AgLiCaS2 (space group I-4m2) | PBEsol | E_form -0.68 eV atom⁻¹
Ni3HgIn (space group P63/mmc) | PBE | E_form 0.05 eV atom⁻¹
TiGeSe4 (space group P2/m, no. 10) | PET-MAD-S 1.6 (machine-learned potential) (remark: doubtful: it includes the strain energy of another functional's geometry) | E_form -0.68 eV atom⁻¹
Au3Bi (space group Pmmn, no. 59) | r²SCAN | E_form 0.04 eV atom⁻¹
Ni4GeSi3 (space group Pm) | r2SCAN+rVV10 (remark: doubtful: it includes the strain energy of another functional's geometry) | E_form -0.43 eV atom⁻¹
NbMoSe2Te2, sheet | PBE | E_form -0.54 eV atom⁻¹
Al2InGaS6 (space group R3) | LDA | E_form -0.93 eV atom⁻¹
LaAlGa2O6 (space group R3, no. 146) | MACE-MPA-0 (machine-learned potential) | E_form -2.60 eV atom⁻¹
ordered Ga0.75Al0.25N (space group Cm, no. 8) | revPBE | E_form -0.51 eV atom⁻¹
LuTaO4 (space group Imm2) | r²SCAN | E_form -3.42 eV atom⁻¹
Ga3SbN4 (space group P3m1) | LDA (remark: doubtful: it includes the strain energy of another functional's geometry) | E_form -0.28 eV atom⁻¹
PtPdSTe (space group R3m, no. 160) | vdW-DF-cx (remark: doubtful: it includes the strain energy of another functional's geometry) | E_form -0.11 eV atom⁻¹
BST 50/50 (space group Imm2, no. 44) | PBE (remark: doubtful: it includes the strain energy of another functional's geometry) | E_form -3.08 eV atom⁻¹
MoReS3Se (space group P3m1, no. 156) | r2SCAN+SOC (remark: doubtful: it includes the strain energy of another functional's geometry) | E_form -0.59 eV atom⁻¹
ZrTaSi2 (space group P4/mmm, no. 123) | LDA | E_form -0.40 eV atom⁻¹
In3AsSb2 (space group P3m1, no. 156) | LDA | E_form -0.13 eV atom⁻¹
KLaHf2O6 (space group Amm2, no. 38) | PBE (remark: doubtful: it includes the strain energy of another functional's geometry) | E_form -3.33 eV atom⁻¹
Sm2V12AlSi11 (space group P-6m2, no. 187) | PBE | E_form -0.45 eV atom⁻¹
AlTaCl8 (space group P2) | PBE+D3(BJ) | E_form -1.50 eV atom⁻¹
CGeSi4 (space group Imm2, no. 44) | PBEsol | E_form 0.25 eV atom⁻¹
yttrium platinum antimonide (space group F-43m, no. 216) | LDA | E_form -1.24 eV atom⁻¹
CuPtSb (space group F-43m, no. 216) | SevenNet-l3i5 (machine-learned potential) | E_form -0.28 eV atom⁻¹
ordered W0.5Mo0.5Te2 (space group P-6m2, no. 187) | optB88-vdW (remark: doubtful: it includes the strain energy of another functional's geometry) | E_form -0.05 eV atom⁻¹
CdAl2SnO6 (space group P-3m1, no. 164) | r2SCAN+rVV10 (remark: doubtful: it includes the strain energy of another functional's geometry) | E_form -2.34 eV atom⁻¹
Cs3NiCl5 (space group I4/mcm, no. 140) | SevenNet-l3i5+D3(BJ) (machine-learned potential) | E_form -1.64 eV atom⁻¹
ordered CdS0.5Se0.5 (space group Cm, no. 8), Cm ordering, 44% unlike pairs | PET-OMAD-S (machine-learned potential) | E_form -0.59 eV atom⁻¹
TlInAsBr (space group Fmmm, no. 69) | PBEsol | E_form -0.28 eV atom⁻¹
Ba2LaTaO6 (space group C2/m, no. 12) | PBEsol | E_form -3.17 eV atom⁻¹
CaZn3O4 (space group Pmm2, no. 25) | PBEsol (remark: doubtful: it relaxed to a cell whose proportions differ from the given one's by over 8%) | E_form -1.81 eV atom⁻¹
GaInAsBi (space group R3m, no. 160) | PBE | E_form -0.11 eV atom⁻¹
Cs2LaLuS4 (space group C2/m, no. 12) | MACE-MPA-0 (machine-learned potential) | E_form -1.84 eV atom⁻¹
WMoS4 (space group P-6m2) | SevenNet-l3i5 (machine-learned potential) (remark: doubtful: it includes the strain energy of another functional's geometry) | E_form -0.85 eV atom⁻¹